Computed values

zinc-blende Ge0.5Si0.5, W-for-Ge substitution (WGe); r²SCAN; Bader charge of the W atom (defect charge 0) 0.23 e; Bader charge of the W atom (defect charge -1) 0.14 e; Bader charge of the W atom (defect charge -2) 0.01 e
YAG (Y3Al5O12) (Ia-3d), W on Y's site; r²SCAN; Bader charge of the W atom (defect charge +3) 3.14 e; Bader charge of the W atom (defect charge +2) 2.79 e; Bader charge of the W atom (defect charge +1) 2.42 e; Bader charge of the W atom (defect charge 0) 1.96 e; Bader charge of the W atom (defect charge -1) 1.47 e